rhombohedral Au$_{4}$PbP$_{10}$ (space group R3m) by MS2 -> calculated min. direct gap 0.880 eV
Mg5Al (space group P2/m) by PBEsol -> average volume per atom 21.3 Å^3/atom
double perovskite MgLa$_{2}$ZrO$_{6}$, -0.75% [100] uniaxial strain by PBEsol (remark: doubtful) -> effective mass of electrons 1.37 mₑ
CuF$_{2}$, freestanding sheet, keeping the AgF$_{2}$ lattice by rSCAN -> largest local spin magnetic moment μ$_{spin}$ 0.755 μB
RuAl2B6 (space group R-3m) by LDA -> density of electronic states g(E) within roughly 0.2 eV on either side of the Fermi level 0.443 states/eV per atom
Ni2W3 (space group Immm) by PET-OMat-S (machine-learned potential) (remark: without LO-TO splitting) -> highest Γ-point phonon frequency 217 cm-1
monoclinic ordered W$_{0.75}$Mo$_{0.25}$Ge$_{0.75}$Si$_{1.25}$ (space group Cm), -1.6% [001] uniaxial strain by CHGNet 0.3.0 (machine-learned potential) -> average volume per atom 14.4 Å^3/atom
orthorhombic K$_{2}$CuSb (space group Cmcm), -2% isotropic strain within the (001) plane by TASK -> hole effective mass m$_{h}$* harmonically averaged over directions 1.823 mₑ
KFeHf2O6 (space group Amm2) by r2SCAN (remark: not the ground state) -> hole effective mass m$_{h}$* harmonically averaged over directions 1.833 mₑ, largest local spin magnetic moment μ$_{spin}$ 3.683 μB
ZrPCl (space group P3m1), +1.6% biaxial strain in the (0001) plane by PBE+D3(BJ) -> ε$_{⊥}$ (normal to the (0001) plane) -0.728 %
rhombohedral GeZnSn$_{2}$O$_{6}$ (space group R3) by rVV10 -> calculated min. direct gap 2.197 eV
rhombohedral Zr$_{5}$C$_{2}$N$_{3}$ (space group R$\bar{3}$m) by vdW-DF-C09 -> heat of formation -1.81 eV atom⁻¹
orthorhombic Ru$_{3}$Cu (space group Pmm2) by LDA -> density of electronic states g(E) within roughly 0.2 eV on either side of the Fermi level 1.225 states/eV per atom, average v$_{F}$ 2.812 10⁵ m/s
CdS (space group P63mc), at 12 GPa by SCAN -> calculated min. direct gap 1.876 eV; vs expt.: CdS (sphalerite, F-43m) at ambient pressure: band gap 2.4 eV
H2CdO2 (space group Cm), -2% uniaxial strain along [100] by HSE06@PBE -> calculated min. direct gap 3.321 eV
orthorhombic CoPbH$_{3}$ (space group Cmcm), at a pressure of 1 GPa by rVV10 -> average volume per atom 11.4 Å^3/atom